Calculated properties

Formula & Symmetry & System & Method & Remark & Result \\
\hline
SrCaO4 & C2 & -1.5% biaxial strain in the (001) plane & PET-OMat-S (machine-learned potential) & - & energy relative to the unstrained cell 2.725 meV/atom; mean in-plane stress, positive in tension -2.050 GPa \\
TiRh4 & I4/m & - & r2SCAN & - & resistivity times mean free path, ρλ (along c) 13.34 10⁻¹⁶ Ω m² \\
LiKB2O4 & I-4 & - & r²SCAN+D3(BJ)-ATM & doubtful: the cell and its end members may not have kept one structure & energy of mixing from KBO2 and LiBO2 in the I-42d structure 172.6 meV/atom \\
CuAsTe & P-3m1 & - & PBEsol & - & density of states within about 0.2 eV of the Fermi level 0.335 states/eV per atom; shear modulus (Hill average) 17.71 GPa; Young's modulus (Hill average) 48.77 GPa; elastic constant C11 91.38 GPa; elastic constant C12 64.48 GPa; elastic constant C13 44.45 GPa \\